Simulation summary

r2SCAN+rVV10 predicts that tetragonal Ag₃SbSe₄ (No. 121) has an interband ε_2 at 0.5 eV of 4.4, an interband ε_2 at 0.75 eV of 5.2, an interband ε_2 at 1 eV of 9.5, an interband ε_2 at 1.25 eV of 9.8, an interband ε_2 at 1.5 eV of 6.8 and an interband ε_2 at 2 eV of 2.9.